First-principles data

Crystal	Space group	Case	Theory	Remark	Result
monoclinic NpSi2	No. 15	neutral Np-site vacancy (V_Np), 24-atom cell	r2SCAN	-	density of states within about 0.4 eV of the Fermi energy 0.640 states/eV per atom; spin polarisation in the vicinity of the Fermi level 0.96 %; net spin magnetisation per cell 3.668 μB; largest atomic spin magnetic moment 3.698 μB
tetragonal Zr3NbPd2(110) surface	No. 123	9.5 Å film	r2SCAN	-	vacuum work function 3.89 eV
trigonal GaAl5As2Sb4	No. 156	neutral Ga-site vacancy (V_Ga), 48-atom cell	HLE16	doubtful: the moment doesn't fit the electron count, so bands are partly filled on this k-mesh	net spin magnetisation per cell 1.224 μB; largest atomic spin magnetic moment 0.303 μB
monoclinic Sn2Si5	No. 12	Bi substituting for Si (Bi_Si) (site 2 of 5), 1 in 30	LDA	doubtful	net spin magnetisation per cell 0.131 μB; largest atomic spin magnetic moment 0.024 μB